First-principles data

Calculations on a free-standing (110) film of 6 cation layers cut from tetragonal (P42/nmc) ZrO2 (indexed on a 3.6 × 3.6 × 5.2 Å cell, with 4 H2O taken up on each face per 26 Å² cell) with r2SCAN+rVV10 (remark: not checked against measurements) yield an average Bader charge per cation in cation layer 1 from each surface, both sides averaged of 2.72 e, an average Bader charge per cation in cation layer 2 from each surface, both sides averaged of 2.68 e and an average Bader charge per cation in cation layer 3 from each surface, both sides averaged of 2.69 e.